harmonic transition-state theory on rev-vdW-DF2 gives H stripping from AlH<sub>3</sub>(N(CH<sub>3</sub>)<sub>3</sub>)* to AlH<sub>2</sub>(N(CH<sub>3</sub>)<sub>3</sub>)* + H* on Mo(110) precovered with 10.7 F per nm² (in-plane cell area 1.12 nm²) (remark: this method missed its lab check on clean surfaces' barriers; the layer rearranges into a higher form than its reference, and a lower one may exist; an adsorbed state may be short-lived; it may split as it lands; the layer has a lower arrangement that the search missed; may be too fast, as any rise to the separated fragments isn't counted) a log10(k<sub>1</sub>/s⁻¹), forward step, T = 200 °C of 12.4, a log10(k<sub>1</sub>/s⁻¹), forward step, T = 300 °C of 12.5 and a log10(k<sub>1</sub>/s⁻¹), forward step, T = 400 °C of 12.6.

r2SCAN predicts that a Ga atom (bonded to 5 O; 2.49 Å from the defect) at interstitial H (charge -1; as a hydroxyl; nearest metals Zn at 2.4 Å, Ga at 2.5 Å, Ga at 2.6 Å, Zn at 2.7 Å and Ga at 3.0 Å) in amorphous gallium zinc oxide with an atomic Ga:Zn ratio of 1:1 (remark: such values missed their lab check; a learned potential made the glass; metals trap two of the electrons; includes a lasting rearrangement of the glass; the sign means little, as η is near 1) has a ⁷¹Ga quadrupole coupling C_Q (eQV_zz/h) of 14.7 MHz and an electric-field-gradient (EFG) asymmetry η of 0.91.

r2SCAN predicts that a Zn atom (bonded to 4 O; 3.45 Å from the defect) at an O vacancy holding two H (charge +2; as one H on metal and a hydroxyl; the missing O was bonded to 4 Zn; nearest metals Zn at 1.8 Å, Zn at 1.9 Å, Zn at 2.1 Å, Zn at 2.4 Å and Zn at 3.4 Å) in amorphous Ga-Zn oxide (Ga:Zn = 1:2) (remark: such values missed their lab check; a learned potential made the glass) has a C_Q (e²qQ/h) of ⁶⁷Zn of 32.2 MHz and an electric-field-gradient (EFG) asymmetry η of 0.43.

HSE06 predicts that the O<sub>i</sub>–Sn<sub>In</sub> complex in InGaZnO<sub>4</sub> (IGZO) (P2/m) (cation-ordered structure, In site coordinated by 6 O, average distance 2.19 Å, total magnetic moment 1 μB for q = 0 and 0 μB for q = -1) (remark: one charge is never the lowest (negative U); it has rearranged away from the named sites; the pair isn't bound at some charges; such values missed their lab check) has a lattice relaxation energy in charge state 0, starting from the relaxed structure of charge state -1 of 1.13 eV and a lattice relaxation energy in charge state -1, starting from the relaxed structure of charge state 0 of 1.98 eV.

r2SCAN+rVV10 gives the band of the bend of OH bonded to three Al (the higher in wavenumber of 2 such; 3 modes per cell) at the reacting site before the step O-H* + SiMe3(NMe2) → O-SiMe3* + HNMe2 on hydroxylated alpha-Al<sub>2</sub>O<sub>3</sub> (1-102) carrying 4.1 × 10¹⁴ terminal and 4.1 × 10¹⁴ bridging OH per cm² (in-plane cell area of 1.2 nm²) (remark: not checked against measurements) an I<sub>IR</sub> per cell (E ⊥ surface) of 4.1 km/mol.

ωB97M-V/SMD//B3LYP-D4 predicts that the aqueous Ge-H bond oxidation of GeH<sub>3</sub>-H by H<sub>2</sub>O<sub>2</sub> (with NH<sub>3</sub>) (3 extra explicit H2O, preassociated etchant at 1 mol/L, concerted oxidation) (remark: this method missed its lab check; probably too high, as this functional overestimates saddles with a long O-O bond) has a relative Gibbs energy of the TS referenced to separated reactants (Ge-O forms, H-O forms, Ge-H breaks, O-O breaks, H transfers, 25 °C) of 164.0 kJ/mol.

HSE06 predicts that V_O+N near the a-Al<sub>2</sub>O<sub>3</sub>/ZnO(11-20) interface (0.5 angstroms inside the ZnO from interface 1) (remark: one site in one model) has an integrated spin density in charge state +1 of 0.00 μB, a length of the shortest bond formed by the N atom, with O, charge state +1 of 1.582 Å and a net atomic charge on the N atom from IAO population analysis, charge state +1 of -0.97 e.

harmonic transition-state theory on optB88-vdW//rev-vdW-DF2 predicts that Al(CH<sub>3</sub>CH(CH<sub>2</sub>)CH<sub>3</sub>)F* → AlF* + CH<sub>3</sub>CH(CH<sub>2</sub>)CH<sub>3</sub>* on the Al-terminated D0_23-ZrAl<sub>3</sub>(110) surface (remark: the same calculation in rev-vdW-DF2 missed its lab check on barriers) has a log10(k<sub>1</sub>/s⁻¹), forward step, T = 200 °C of 6.1, a log10(k<sub>1</sub>/s⁻¹), forward step, T = 300 °C of 7.2, a log10(k<sub>1</sub>/s⁻¹), forward step, T = 400 °C of 8.1 and a base-10 logarithm of the per-site reverse rate constant in s⁻¹ at 300 °C and unit coverages of 11.3.

PBEsol on HSE06 geometries gives W<sub>Ge</sub> in diamond-cubic germanium (at the measured lattice, charge -1, spin 1/2, about D2d symmetry, nucleus: Ge with 4 Ge at 2.44 to 2.46 Å, 4.01 Å from the atom with the most spin, mean of 8 alike) (remark: the isotropic part lacks core polarization) a ⁷³Ge Fermi contact hyperfine interaction of -2.59 MHz and an anisotropic ⁷³Ge hyperfine coupling constant b (A∥ = a + 2b) of -0.23 MHz.

ωB97X-D3(BJ) predicts that the gas-phase transition state leading from Mo(CH<sub>2</sub>CHCHCH<sub>2</sub>)<sub>2</sub> and HI to the oxidative-addition product MoH(CH<sub>2</sub>CHCHCH<sub>2</sub>)<sub>2</sub>I (via the spin-triplet route) has an absolute value of the imaginary frequency of 431 cm⁻¹, a sum of Hirshfeld atomic charges Σq over the fragment from reactant 1 of -0.17 e and a fragment spin population of reactant 1 of 1.86.

r2SCAN on HSE06 geometries predicts that Ru on Ga's site in wurtzite GaN (P63mc) (charge -1, spin 2, about Cs symmetry) (remark: the ground state is unsure) has a total spin-up minus spin-down population of the Ga atoms of 0.20 electrons, a total spin-up minus spin-down population of the N atoms of 0.85 electrons and a total spin-up minus spin-down population of the Ru atoms of 2.95 electrons.

ωB97X-D3(BJ) gives the entrance-channel complex of the gas-phase GeH<sub>2</sub>(OH)<sub>2</sub> + H<sub>2</sub>O → GeH(OH)<sub>3</sub> + H<sub>2</sub> protolysis (singlet state) a Ge–H distance (bond broken in the reaction) of 1.53 Å, a Mayer bond order of the Ge–H bond broken in the reaction of 0.94, a H–O distance (bond broken in the reaction) of 0.97 Å, a Mayer bond order of the H–O bond broken in the reaction of 0.97, a Ge–O separation for the bond created by the reaction of 3.20 Å and a Mayer bond order of the Ge–O bond formed in the reaction of 0.05.